Simulation summary

| crystal | space group | system | method | remark | result |
|---|---|---|---|---|---|
| GeSi7 | P3m1 | neutral Xe interstitial, 32-atom cell, Ge-rich | PET-OMat-S (machine-learned potential) | - | formation energy 7.13 eV |
| tetragonal Au1 Pt1 | P4/mmm, no. 123 | Zn at the Au position (Zn_Au) (next to 8 Au and 4 Pt), 1 of 12 replaced | DFT-PBEsol | doubtful | density of states within about 0.4 eV of the Fermi energy 0.853 states/eV per atom |
| InBAlAs3 | Imm2 | (100) surface, 7.6 Å film | DFT-HSE06 | doubtful: the step to a band edge, which was taken from another method's bands, may not hold here | E_vac − E_CBM 4.28 eV |
| A15 Ta3Ge | Pm-3n, no. 223 | neutral C interstitial defect (C_i), 32 atoms/cell | DFT-r2SCAN | - | density of states within about 0.4 eV of the Fermi energy 0.644 states/eV per atom |